Calculated properties

A Cu atom occupying a Hg lattice site in ZnHgMgTe3 (Cm, #8) (1 in 6) was studied in vdW-DF2, where its computed largest eigenvalue gap in the neighborhood of the Fermi level equals 0.652 eV and its computed E_LUMO − E_HOMO equals 0.000 eV. Within M08-HX, Sr4Zn3SF13 (P1) (far pair) is found to have a computed largest eigenvalue gap in the neighborhood of the Fermi level of 7.216 eV and a computed E_LUMO − E_HOMO of 7.216 eV.